Computed values

Calculations on ReLi2Cl6 (space group R-3, No. 148) with MACE-MPA-0+D3(BJ) (machine-learned potential) yield a min. optical phonon freq. at Γ (imag. as negative) of 92.40 cm^-1.